Simulation summary

cubic Cs3Bi (Fm-3m, #225) was studied in PBE, where its calculated energy band gap equals 0.19 eV. In the lab, it shows a band gap of 0.55 eV (β).